First-principles data

Compound & Case & Functional & Remark & Result \\
\hline
HfO$_{2}$($\bar{1}$11) (monoclinic, hydroxylated, terminal OH 2.3/nm², bridging OH 2.3/nm²) & band of the symmetric C-H stretch of CH3 bonded to Si (3 modes per cell) at the reacting site after the step O-H* + SiMe3Cl → O-SiMe3* + HCl, cell area 1.3 nm² & r²SCAN+rVV10 & the product may have lower forms & average length of the stretching bonds 1.096 Å; interatomic force constant along the bond axis, from the Cartesian Hessian 29.6 eV/Å² \\
gas-phase reaction HfEt(OMe)3 → Hf(OMe)3 + Et & - & r²SCAN-D4//PBE0-D3(BJ) & not checked against measurements & bond dissociation enthalpy, ΔH_298 271.2 kJ mol⁻¹ \\
an adlayer of atomic H on Si-terminated Mo3Si(110) & 1.35 nm² cell & RPBE//rev-vdW-DF2 & not checked against measurements; the surface itself rearranges; at best metastable in rev-vdW-DF2 & mean energy of formation per adsorbate from H$_{2}$(g) at 23.6 per nm² 0.07 eV \\
glassy InGaZnO$_{4}$ & In atom (bonded to 6 O; 3.62 Å from the defect) at interstitial H (charge -1; as a hydroxyl; nearest metals Ga at 2.3 Å, Ga at 2.4 Å, Ga at 2.7 Å, Zn at 2.7 Å and Zn at 2.7 Å) & HSE06 on r²SCAN geometries & such values missed their lab check, which had only other elements; a learned potential made the glass; the structure isn't a minimum in HSE06; it may ionize in a larger cell; metals trap two of the electrons, and in HSE06 such forms are almost never as stable as charge +1; includes a lasting rearrangement of the glass & ¹¹⁵In quadrupolar coupling constant C_Q -193 MHz \\
amorphous SiO2 with 4.1 OH per nm² & reaction O-H* + Mo(NMe2)4 → O-Mo(NMe2)3* + HNMe2 (Mo(NMe2)4 = tetrakis(dimethylamido)molybdenum) at a full inhibitor layer of acetic acid (bound by AcOH + OH* → C2H3O2* + H2O; 3.4 per nm²), less one molecule per cell,, 1.45 nm² cell & HSE06-D3(BJ)//r²SCAN+rVV10 & not checked against measurements; one patch of a glass that a learned potential made; the slab has a lower form & energy of the adsorbed products relative to the separated reactants -1.01 eV; ΔE$_{r}$ for non-interacting reactants going to non-interacting products -0.37 eV \\
GaN (0001) surface, 2×2, Ga adatoms, otherwise adsorbate-free & reaction NH3(g) → NH2* + H* (dissociative adsorption; NH2 goes to the Ga rest atom and H to the Ga adatom) at an adatom and the nearest rest atom (bare Ga and bare Ga), 1.05 nm² surface cell & rev-vdW-DF2//r²SCAN+rVV10 & not checked against measurements & ΔE$_{ads}$ before reaction (negative if bound) -1.60 eV; E(product) − E(separated reactants) -1.13 eV \\
amorphous HfO$_{2}$ layer between (001)-oriented TiN electrodes with an additional 5.2 oxygen atoms per square nanometre & Ti atom (bonded to 5 N at 1.93 to 2.12 Å; 2.4 Å from the defect's centre; 0.3 Å into the electrode from the electrode's outer plane) at an O vacancy (2.1 Å into the amorphous HfO2 from the electrode's outer plane) in a stack & r²SCAN ΔSCF & atoms' shifts narrowly missed their lab check; one small model of the interface; the stack has a lower, rebuilt form & Ti 2p BE shift vs. the same atom without the defect -0.56 eV \\
a 2-atom Ir cluster on β-Si3N4(10-10) with 4.5 NH2 and 4.5 NH per nm² & lowest form found, unreacted with the surface & HSE06+D3(BJ)//r²SCAN+rVV10 & the same calculation in r2SCAN+rVV10 missed its lab check; an atom lies within the surface; a lower flat form between the capping groups may have been missed; rests on an intact structure that is metastable against reacting with the surface & E$_{b}$/n relative to isolated adatoms (positive = attractive) 0.72 eV; reaction energy for cluster(N) → cluster(N−1) + isolated adatom, all adsorbed 1.44 eV \\
CH$_{3}$C(CH$_{2}$)(O)C(CH)CH$_{2}$ on Ru(10$\bar{1}$1) & - & rev-vdW-DF2 & this method missed its lab check & formation energy relative to CH$_{4}$(g), H$_{2}$O(g) and H$_{2}$(g) 4.08 eV \\
CF$_{2}$ClBr⁻(g) → CFClBr(g) + F⁻(g) & - & ωB97M-V//ωB97X-D3(BJ) & not checked against measurements & D(0 K) 2.61 eV \\
unsupported w-AlN(0001) film (P6_3mc, 6 cation layers) & 2×2 slab, Cl⁻ on the positive side and H⁺ on the negative side, each at a coverage of 2 per 33 Å² & r²SCAN on r²SCAN+rVV10 geometries & not checked against measurements; sensitive to the arrangement of H & vacuum level difference between the polar faces (positive minus negative) -1.11 eV \\
O vacancy near the interface of monoclinic HfO$_{2}$ with its (001) face on amorphous SiO$_{2}$ & 1.5 Å into the monoclinic HfO2 from interface 1, total charge 0, reaction: the O vacancy + H2 → 2 H on its cations & HSE06 & one path at one site in one model; the H2 is bound to the site; the start is hardly a minimum; not checked against measurements & formation energy of the initial state from the neutral site and gas-phase H$_{2}$ -0.07 eV \\